Computed values

optB88-vdW//rev-vdW-DF2 run on Co adatom on O-precovered, Si-terminated CoSi₂(111) (8.1 O/nm²), 1.12 nm² surface supercell (remark: the same calculation in rev-vdW-DF2 missed its lab check on clean surfaces; the surface itself rearranges; the layer rearranges into a lower form than its reference; the layer has a lower arrangement that the search missed; the search may have missed a lower arrangement of the layer; may include a further rebuilding of the surface) finished: formation energy (against Co(s)) = -0.79 eV, change in adsorption energy from the clean surface (positive if weaker) = -0.58 eV
RPBE//rev-vdW-DF2 run on CH3CH(CH2)CH3 adsorbed on Al-terminated γ-TiAl(110) (remark: the same calculation in rev-vdW-DF2 missed its lab check) finished: formation energy (against CH4(g) and H2(g)) = 3.35 eV
HSE06 (relaxed in HSE06) run on substitutional fluorine impurity (F_O) in an amorphous oxide of In and Zn in the atomic ratio 1:1, for E_F at the conduction band minimum and ½F₂ and ½O₂ reservoirs, at the oxygen site formerly bound to zinc at 1.86 and 1.88 Å and indium at 2.07 Å (remark: a learned potential made the glass; not checked against measurements; one site in one model) finished: formation energy (charge +1) = -0.88 eV, formation energy (charge -1) = 0.28 eV
HSE06 run on Si substituting for C close to the interface between SiO₂ and 4H-SiC(112̄0), 3.7 Å into the 4H-SiC from interface 2, at a site bonded to 4 Si, Fermi level at the VBM of 4H-SiC, against Si and graphite (remark: one site in one model; includes a wider rearrangement of the stack; not converged with the cell's size; not checked against measurements) finished: formation energy (charge +1) = 2.89 eV
r2SCAN+rVV10//rev-vdW-DF2 run on CH₃NCH/Ru(0001) adsorption system (remark: the same calculation in rev-vdW-DF2 missed its lab check) finished: formation energy (against CH4(g), NH3(g) and H2(g)) = 1.43 eV
HISS run on amorphous InGaZnO₄ (quenching rate = 3 K/ps) with one O atom replaced by F, O site, original bond lengths 1.85 Å (Ga) and 2.03, 2.07, 2.09 Å (Zn), Fermi energy at the CBM, relative to ½F₂ and ½O₂ (remark: a learned potential made the glass; not checked against measurements; one site in one model) finished: formation energy (charge +1) = -0.29 eV, formation energy (charge -1) = 0.65 eV
r2SCAN run on one added water molecule (whole or as two hydroxyls) in amorphous In-Zn oxide (In:Zn = 1:5), mean over sites beside voids, Fermi level at the conduction band minimum, against water vapour (remark: a learned potential made the glass; not checked against measurements, and a related check on crystals missed; without dispersion) finished: formation energy (charge 0, as two hydroxyls) = -1.22 eV, formation energy (charge 0, as a whole molecule) = -0.30 eV
RPBE//rev-vdW-DF2 run on SiCl₂F adsorbed on NiSi(111) exposing both Ni and Si atoms (remark: the same calculation in rev-vdW-DF2 missed its lab check) finished: formation energy (against HF(g), SiH4(g), HCl(g) and H2(g)) = -3.00 eV